{"compound": "MgIrPtAl", "space_group": "F-43m", "method": "r²SCAN", "interband part of Im ε(ω) at a photon energy of 0.5 eV": 55, "interband part of Im ε(ω) at a photon energy of 0.75 eV": 34, "interband part of Im ε(ω) at a photon energy of 1 eV": 29, "interband part of Im ε(ω) at a photon energy of 1.25 eV": 26, "interband part of Im ε(ω) at a photon energy of 1.5 eV": 23, "interband part of Im ε(ω) at a photon energy of 2 eV": 17}
{"compound": "Ca2C2H", "space_group": "C2/c, No. 15", "method": "r²SCAN", "interband part of Im ε(ω) at a photon energy of 0.5 eV": 16, "interband part of Im ε(ω) at a photon energy of 0.75 eV": 8.0, "interband part of Im ε(ω) at a photon energy of 1 eV": 9.4, "interband part of Im ε(ω) at a photon energy of 1.25 eV": 5.3, "interband part of Im ε(ω) at a photon energy of 1.5 eV": 3.1, "interband part of Im ε(ω) at a photon energy of 2 eV": 2.2}
{"compound": "Ti2PdSi2", "space_group": "C2/m, No. 12", "method": "r²SCAN", "interband part of Im ε(ω) at a photon energy of 3 eV": 13, "interband part of Im ε(ω) at a photon energy of 5 eV": 10}
{"compound": "Ba2NiAs3", "space_group": "Fmmm, No. 69", "method": "r²SCAN+rVV10", "interband part of Im ε(ω) at a photon energy of 0.5 eV": 31, "interband part of Im ε(ω) at a photon energy of 0.75 eV": 23, "interband part of Im ε(ω) at a photon energy of 1 eV": 15, "interband part of Im ε(ω) at a photon energy of 1.25 eV": 9.7, "interband part of Im ε(ω) at a photon energy of 1.5 eV": 11, "interband part of Im ε(ω) at a photon energy of 2 eV": 13}